1. Ti in place of Ru at the RuAl(110) / 3C-SiC(111) (Si-terminated) coincidence interface, substituting on the most compressed Ru site, one solute atom per 1.64 nm², matched at 13:20 surface cells, rotated by 16.1°, SiC strained by 0.8% and -1.3%: r2SCAN (remark: not checked against measurements; an idealized interface, with no sites tried inside the SiC; the host has moments that may be an artifact) bulk-to-segregation-site energy difference for the solute, substitutional in bulk RuAl as reference (negative = exothermic segregation) 0.30 eV
2. SiH2I2 + CH3SH → SiH2ISCH3 + HI (gas-phase protonolysis): PBE0-D3(BJ)//ωB97X-D3(BJ) ΔH_rxn at 298 K 13.9 kJ/mol
3. HfO2/SiO2/(001) Si heterostructure, Si atom (bonded to 1 O at 1.61 Å and 3 Si at 2.32 to 2.33 Å; bonded to the added O; 5.6 Å into the Si from the Si/SiO2 interface at the channel's upper face) at interstitial O (charge 0; 6.5 Å into the Si from the Si/SiO2 interface at the channel's upper face) in a stack: r2SCAN ΔSCF on HSE06 geometries (remark: atoms' shifts narrowly missed their lab check; one small model of the interface; the frozen core made Si's shifts 12% too large in test molecules) Si 2p CLS vs. the same atom with the defect absent 0.57 eV
4. SiH2Cl2* → SiH2Cl* + Cl* on I-precovered, Si-terminated TaSi2(10-12) (6.5 I/nm²), in-plane cell area 1.53 nm²: optB88-vdW//rev-vdW-DF2 (remark: not checked against measurements; the surface itself rearranges; an adsorbed state may be short-lived; it may split as it lands; the search may have missed a lower arrangement of the layer) reaction energy for separately adsorbed reactants and products 1.43 eV
5. SiO2(101) (α-cristobalite, 4.9 single silanols/nm²), gain peak (mostly the O-H stretch of OH bonded to Si) in the infrared difference spectrum (after less before, reacting groups only, field normal to the surface, 20 cm-1 line width) of the step O-HfCl3* + H2 → O-HfHCl2* + HCl (earlier: HfCl4 binds at O-H and loses Cl as HCl), in-plane cell area of 1.6 nm²: r2SCAN+rVV10 (remark: such values missed their lab check in r2SCAN+rVV10; the product may have lower forms) ν̃_harm 3795 cm⁻¹
6. fluorinated wurtzite ZnO(10-10), with 11.9 F per nm², Si atom (in H2ISi; bonded to 2 H and I, and to F of the surface) of reacted SiH2I2 (split into FH2ISi (with F from the slab, with no bond to the surface) and I (on Zn)), coverage 0.75 per nm²: PBEsol ΔSCF on r2SCAN+rVV10 geometries (remark: its lab check passed, but had no case like this; the surface is metastable, as it has a lower form; other products may be lower) Si 2p3/2 BE (vs. E_vac of the adsorbate-free surface, one-point calibration to experiment) 108.18 eV
7. zinc-blende GaP (F-43m), Hf on Ga's site, charge -1, spin 1, about C3v symmetry, nucleus: Ga with 4 P at 2.34 to 2.37 Å, 3.89 Å from the atom with the most spin, mean of 6 alike: HSE06 spin-up minus spin-down electron count in the atom's Voronoi cell 0.031 electrons, s-orbital spin population in the atom's PAW sphere 0.019 electrons, net p-electron spin within the atom's projector augmented-wave sphere 0.010 electrons, d-projected spin magnetization within the atom's PAW sphere 0.001 electrons
8. adsorbate-free InP(110), neutral Cd atom on In's site, A = 1.47 nm² per surface cell: r2SCAN+rVV10 top-layer Cd Bader charge 0.58 e, Bader charge of the Cd atom in the second atomic layer 0.60 e, Bader atomic charge of Cd in layer 3 0.62 e, net Bader charge on the Cd atom, fourth atomic layer 0.63 e, Cd Bader charge, sixth atomic layer 0.63 e
9. AlN(0001) with 0.75 ML F (three per four top-layer Al atoms), recoil ejection of AlF2 from the surface, single trajectory, E_recoil = 18.94 eV, AlF2 with its bridging ligands kicked collectively along the outward normal, 3 Al–N + 2 F–Al bonds to the surface, Al depth 1.69 Å below the top atom, cell area 1.00 nm², 0 K: r2SCAN molecular dynamics mag. moment on the AlF2 (atomic spheres, 78.32 fs) 0.15 Bohr magnetons, mag. moment on the AlF2 (atomic spheres, 100.63 fs) 0.35 Bohr magnetons
10. monoclinic gallium sesquioxide, H interstitial complexed with interstitial O, net spin moment: 1 μB for charge +2, 0 μB for charge +1: DD-r2SCAN (remark: the pair isn't bound at some charges; the host also self-traps holes; such values missed their lab check) vertical photoionisation energy for hole release from charge state +2 3.39 eV
11. N vacancy with added O near the SiO2/Si3N4 interface, within non-crystalline Si3N4, 1.8 Å from interface no. 1: HSE06 (remark: one site in one model; this method missed its lab check) isotropic hyperfine coupling constant A_iso of the 29Si nucleus with the most spin density, charge state 0 -808.9 MHz
12. beta-trisilicon tetranitride (P6_3/m), Al at the Si position complexed with O at the N position, N site with 3 Si ligands, mean bond length 1.73 Å, net spin moment 1 μB when the charge is -1 and 0 μB when it is -2: HSE06 (remark: one charge is never the lowest (negative U); the pair isn't bound at some charges; such barriers missed their lab check, and real ones can be far lower) classical barrier to electron trapping by the defect in charge state -1, from configuration-coordinate curves 0.02 eV, electron capture barrier from Marcus theory (initial charge state -1) 0.02 eV, activation barrier for capture of a hole at charge -2, Marcus model 1.54 eV
13. trigonal niobium subnitride (P-31m), Zr diffusion via vacancies, substitutional on the Nb site, paired with V_Nb: optB86b-vdW on r2SCAN geometries (remark: not checked against measurements; activation energies built on it missed their lab check) barrier to migration parallel to the (001) plane 3.08 eV, upper bound on the migration barrier for three-dimensional diffusion 3.60 eV, highest saddle-point energy for solute jumps, relative to the most stable solute–vacancy pair 2.72 eV
14. near-interface hydrogen interstitial in SiO2/4H-SiC(11-20), on the a-SiO2 side, 0.1 Å from interface 1, bonds: 1 C at charge +1, 2 Si at charge -1: r2SCAN (remark: one site in one model; its depth differs with its charge; the same calculation in HSE06 missed its lab check) U_eff (q = 0) 0.64 eV
15. a-In2O3, O atom (bonded to 4 In; 3.96 Å from the defect) at interstitial H (charge -1; as a hydroxyl; nearest metals In at 2.6 Å, In at 2.7 Å, In at 2.8 Å, In at 2.8 Å and In at 2.9 Å): r2SCAN (remark: not checked against measurements; a learned potential made the glass; metals trap two of the electrons, and in HSE06 such forms are almost never as stable as charge +1; includes a lasting rearrangement of the glass; without the cell's charged background, about 0.2 eV higher per unit of positive charge; with the core hole its sign may differ) ΔE_B(O 1s, initial state) with respect to the pristine-film O average -0.43 eV, initial-state ΔBE(O 1s) vs. the same atom without the defect -0.18 eV
16. tetragonal titanium trialuminide (I4/mmm), S_i migration, along [001], the slowest diffusion direction: RPBE + harmonic transition-state theory on rescaled r2SCAN geometries and vibrations (remark: not checked against measurements; one saddle of the network is mostly a move of host atoms, with an assumed prefactor; most of the impurity would be trapped at vacancies, so a measured diffusivity would be lower) base-10 logarithm of the diffusivity D (m²/s) at 100 °C -18.5, base-10 logarithm of the diffusivity D (m²/s) at 400 °C -12.3, base-10 logarithm of the diffusivity D (m²/s) at 800 °C -9.4, apparent activation energy of the diffusion coefficient at 400 °C 1.03 eV, base-10 logarithm of the Arrhenius prefactor for diffusion in m²/s at 400 °C -4.5
17. gas-phase dissociative electron attachment e⁻ + ScEt2(OH) → ScEt2⁻ + OH: CCSD(T)//ωB97X-D3(BJ) (remark: not checked against measurements; spin-contaminated) thermochemical threshold at 0 K 4.91 eV
18. amorphous 1:3:6 indium-gallium-zinc oxide, Zn atom (bonded to 4 O; to 3 O without the defect; 2.73 Å from the defect) at interstitial H (charge -1; as a hydroxyl; nearest metals Ga at 2.3 Å, Zn at 2.3 Å, Zn at 2.6 Å, Zn at 2.7 Å and Zn at 2.8 Å): HSE06 on r2SCAN geometries (remark: such values missed their lab check; a learned potential made the glass; metals trap two of the electrons, and in HSE06 such forms are almost never as stable as charge +1) QCC C_Q for Zn-67 -32.5 MHz
19. RuAl (CsCl prototype), Σ5 (210)[001] symmetric tilt GB, Co on Ru site, one impurity atom per 1.19 nm²: PBEsol (remark: not checked against measurements) energy change on moving the solute from a substitutional site in bulk RuAl to the most stable segregation site 0.16 eV
20. rutile-structured TiO2 with Ti-site Ce substitution (1 in 16 f.u.), stress-free, space group Cm, the ideal rutile cell's axes a ≤ b: PBEsol (remark: not checked against measurements; the rutile cell can't hold a distortion that may lower it; functionals disagree on how polar it is; the cell is polar, so this may be a frozen ferroelectric's response; its symmetry isn't settled; undoped rutile TiO2 comes out much too soft; includes local shifts around the defects) P_ionic from formal oxidation states 16.5 μC/cm²
21. elemental silicon, substitutional Pt atom complexed with a substitutional Sb atom, most stable configuration of each charge state: HSE06 (remark: the spin is unsure) relaxation volume of the defect with charge -1, electron chemical potential at the VBM 10.3 Å^3, relaxation volume ΔV_rel of the -1 charge state, Fermi energy at the conduction band edge 13.1 Å^3, min. slope of formation energy vs. (001) biaxial tensile strain across orientational variants of the defect, q = -1, E_F = VBM -205 meV/%, maximum dE_f/dε over defect orientations for biaxial tensile strain in the (001) plane, q = -1, E_F at the VBM -16 meV/%, dE_f/dε for uniaxial stress ∥ [110] (ε > 0 in tension, q = -1, E_F = E_VBM, min. over orientations) -112 meV/%, upper limit over orientations of the formation energy vs. tensile strain slope, uniaxial stress along [110], charge -1, Fermi energy at the valence band edge 34 meV/%
22. V substituted at the Ta position in non-crystalline TaC, average over sites: PBEsol on r2SCAN geometries (remark: not checked against measurements; a learned potential made the glass) E_sub with μ_V and μ_Ta set to the bulk elements 0.49 eV
23. reaction Cu(cyclo[CCHCHCHCH])(P(CH3)3)* → Cu(P(CH3)3)* + cyclo[CCHCHCHCH]* on Al/Cu-terminated η2-CuAl(001) (axes b < c < a): RPBE//rev-vdW-DF2 (remark: this method puts whole depositions too far uphill) reaction energy for separately adsorbed reactants and products -0.35 eV
24. amorphous In-Zn-O with In:Zn = 5:1, In atom (bonded to 6 O; 3.83 Å from the defect) at an O vacancy (charge 0; the missing O was bonded to 3 In; nearest metals In at 1.5 Å, In at 1.9 Å, In at 2.7 Å, In at 2.8 Å and Zn at 2.9 Å): HSE06 on r2SCAN geometries (remark: such values missed their lab check, which had only other elements; a learned potential made the glass; the sign means little, as η is near 1) ¹¹⁵In quadrupolar coupling constant C_Q 184 MHz
25. SiO2 on the (001) surface of Si0.5Ge0.5 constrained in plane to the silicon lattice, Si atom (bonded to 3 O at 1.62 to 1.65 Å and 1 Si at 2.58 Å; 1.3 Å from the defect's centre; 1.2 Å into the amorphous SiO2 from the interface) at an O vacancy (charge 0; 0.7 Å into the amorphous SiO2 from the interface) in a stack: HSE06 ΔSCF (remark: atoms' shifts narrowly missed their lab check; one small model of the interface; the alloy is an ordered stand-in; the frozen core made Si's shifts 12% too large in test molecules; includes this model's interface dipole) shift in the silicon 2p core-electron binding energy from its mean inside the pristine Si0.5Ge0.5 2.93 eV
26. bilayer of a-Hf0.5Zr0.5O2 on top of a-SiO2, O atom (bonded to 2 Zr at 2.05 to 2.15 Å and 1 Hf at 2.21 Å; 1.5 Å from the defect's centre; 3.2 Å into the amorphous Hf0.5Zr0.5O2 from the interface) at an O vacancy (charge +2; 2.7 Å into the amorphous Hf0.5Zr0.5O2 from the interface) in a stack: r2SCAN ΔSCF on HSE06 geometries (remark: atoms' shifts narrowly missed their lab check; one small model of the interface; includes a wider rearrangement of the stack; atoms move off their sites) O 1s CLS vs. the same atom with the defect absent 0.45 eV
27. the transition state in the aqueous oxidation of the Si-Si bond of SiH-Si at a corner of a ten-atom cage cut from silicon and capped with H, as on a (111) face (a cluster model of silicon) by H2SO5, 3 further explicit waters, etchant at 1 mol/L, its parts already together, one-step oxidation; at this point: 2 Si-O bonds form, Si-Si breaks, O-O breaks and 2 H transfers: B3LYP-D4/C-PCM interatomic distance r(Si-Si) for the bond to the departing group 2.441 angstrom, absolute value of the imaginary frequency 535 cm⁻¹, r(Si–O, forming) 2.602 angstrom, angle between the incoming and leaving groups at the reaction center 43 deg
28. amorphous Ga-Zn-O with Ga:Zn = 5:1, O atom (neighbours Ga at 1.89 Å (which has 4 O), Ga at 1.92 Å (4 O), Ga at 1.97 Å (6 O), Zn at 2.07 Å (6 O)), quenched sample no. 3, free of defects: r2SCAN (remark: not checked against measurements; a learned potential made the glass) ΔE_B(O 1s, initial state) with respect to the pristine-film O average 0.45 eV
29. amorphous 4:2:3 indium-gallium-zinc oxide, Ga atom (bonded to 4 O; 3.40 Å from the defect) at an O vacancy (charge 0; the missing O was bonded to 2 In and 2 Zn; nearest metals Zn at 1.8 Å, In at 1.9 Å, Zn at 2.1 Å, In at 2.4 Å and Ga at 3.4 Å): r2SCAN (remark: such values missed their lab check; a learned potential made the glass) gallium-71 quadrupolar coupling C_Q 15.1 MHz, electric field gradient asymmetry parameter 0.17
30. hexagonal tantalum(III) nitride (P-62m), Pt at the N position: RPBE on r2SCAN geometries (remark: not checked against measurements; may not be converged with the cell's size) solution energy of Pt relative to bulk Pt and N2 6.83 eV
31. Be substituted at the Zr position in non-crystalline Zr41Si11N48, average over sites: r2SCAN (remark: a learned potential made the glass) atomic magnetic moment of Be 0 Bohr magnetons, separation of the beryllium atom from its closest neighbor 1.71 angstrom
32. reaction Ni(iPr-dad)* → Ni(CH3CH(CH2)NCHCHNCH(CH3)CH3)* + H* on Al-terminated NiAl(100), iPr-dad: 1,4-diisopropyl-1,4-diazabutadiene: RPBE//rev-vdW-DF2 (remark: this method puts whole depositions too far uphill) reaction energy for separately adsorbed reactants and products -0.48 eV